## Ni4AuCuSn2 (space group Amm2), +1% axial strain in the [100] direction
SevenNet-l3i5 (machine-learned potential) results
strain energy: 0.438 meV atom⁻¹
applied uniaxial stress (σ > 0 for tension): 0.976 GPa

## Al3B3N4Sb2 (space group Amm2)
PBE+D3(BJ) results
density ρ: 3.546 g/cm^3
mean NN distance: 1.705 Å
length of lattice vector a: 6.442 Å
b lattice parameter: 2.759 Å
lattice parameter c: 21.76 Å
average first-shell bond length around the Sb site: 2.298 Å

## CuSbTe2 (space group P-4m2)
SevenNet-0 (machine-learned potential) results
remark: without LO-TO splitting
highest-frequency Γ mode without LO–TO splitting: 159 1/cm

## K2TeOF4 (space group Cmcm)
GGA-PBE results
CBM effective mass: 1.53 m_0

## Cu2ZnSnS3Se (space group P1)
PET-MAD-S 1.6 (machine-learned potential) results
cell volume per atom: 21 Å3/atom

## BaNi2GeSn (space group I4mm), [110] axis strained by +3%, remaining dimensions unchanged
AM05 results
electronic DOS in a window of about ±0.2 eV centered on the Fermi energy: 0.654 states/eV per atom

## zinc blende Si0.5Ge0.5, [111] axis strained by +2%, remaining dimensions unchanged
optB86b-vdW results
calculated smallest valence-to-conduction band gap at the same k-point: 1.195 eV

## ordered SrHf0.5Zr0.5O3 (space group P4/mmm), in the Ba2HfZrO6 lattice
GGA-PBEsol results
lowest zone-centre optic mode frequency (negative when imaginary): -71.69 1/cm
direction-averaged optical dielectric constant: 4.546
static refractive index n(0) averaged over directions: 2.132
Δn (n_e − n_o): -0.002